At the AM05 level, ScLaB₂S₆ (space group No. 148) shows a reciprocal of the direction-averaged inverse hole effective mass of 0.684 m₀. At the DFT (PBEsol) level, cubic BaTiO3 (space group Pm-3m) (-2.4% uniaxial strain along [110]) (remark: doubtful) shows a reciprocal of the direction-averaged inverse hole effective mass of 0.576 m₀. At the DFT (PBEsol) level, TaLu₃O₇ (space group No. 20) shows a reciprocal of the direction-averaged inverse hole effective mass of 1.728 m₀. According to DFT (PBEsol), Al₆PAs₂Sb₃ (space group No. 156) (ε_biax = +2.25% in the (0001) plane, all other strains zero) has a reciprocal of the direction-averaged inverse hole effective mass of 0.223 m₀, a ΔE vs. the undeformed cell of 11.48 meV atom⁻¹ and a mean in-plane stress σ_∥ (positive = tensile) of 3.082 GPa. According to r2SCAN meta-GGA, HfY₂GeO₇ (space group No. 8) (under 10 GPa) (remark: doubtful) has a reciprocal of the direction-averaged inverse hole effective mass of 4.965 m₀. At the LAK level, SnMgO₂ (space group No. 11) (+0.5% strain applied along the [010] axis) shows a reciprocal of the direction-averaged inverse hole effective mass of 1.525 m₀. At the DFT-LDA level, Al₂Y₃InN₆ (space group No. 156) shows a reciprocal of the direction-averaged inverse hole effective mass of 0.487 m₀. At the WC level, natroxalate (NaCO₂) (+1% strain applied along the [010] axis) (remark: doubtful) shows a reciprocal of the direction-averaged inverse hole effective mass of 5.715 m₀. At the DFT (PBEsol) level, Al₃PAs₂ (space group No. 9) shows a reciprocal of the direction-averaged inverse hole effective mass of 0.273 m₀ and a ΔE relative to the Imm2 configuration of -0.462 meV atom⁻¹. According to DFT-LDA, ordered In₀.₆Al₀.₄P₀.₈Sb₀.₂ (space group No. 8) has a reciprocal of the direction-averaged inverse hole effective mass of 0.316 m₀. At the DFT (PBEsol) level, a sheet of Ge5SiP6 (+2.4% biaxial strain in its plane) shows a reciprocal of the direction-averaged inverse hole effective mass of 1.616 m₀, a ΔE vs. the undeformed cell of 10.68 meV atom⁻¹ and a mean in-plane 2D stress (positive = tensile) of 2.188 N/m. According to DFT (PBE), Lu₂YTiO₆ (space group No. 155) has a reciprocal of the direction-averaged inverse hole effective mass of 1.949 m₀ and a largest local magnetic moment (spin contribution) of 0.986 μ_B. According to DFT (PBEsol), glaserite-type K₁.₅Na₀.₅SeO₄ (space group No. 164) (+3% strain applied along the [11̄00] axis) (remark: doubtful: two programs disagree under PBEsol) has a reciprocal of the direction-averaged inverse hole effective mass of 4.837 m₀. According to rev-vdW-DF2, ordered GeS₀.₂₅Se₀.₅Te₀.₂₅ (space group No. 6) ([010] axis strained by +4.5%, remaining dimensions unchanged) has a reciprocal of the direction-averaged inverse hole effective mass of 0.452 m₀, a ΔE vs. the undeformed cell of 11.10 meV atom⁻¹ and a uniaxial stress (tension positive) of 3.196 GPa. At the r2SCAN meta-GGA level, H₂ZnSO₅ (space group No. 2) (ε_biax = -3.6% in the (100) plane, all other strains zero) shows a reciprocal of the direction-averaged inverse hole effective mass of 1.746 m₀, a ΔE vs. the undeformed cell of 17.49 meV atom⁻¹ and a mean in-plane stress σ_∥ (positive = tensile) of -7.976 GPa. According to SCAN, AlB₃N₄ (space group No. 115) (+3% equibiaxial strain in (110)) has a reciprocal of the direction-averaged inverse hole effective mass of 0.711 m₀, a ΔE vs. the undeformed cell of 24.96 meV atom⁻¹ and a mean in-plane stress σ_∥ (positive = tensile) of 18.71 GPa.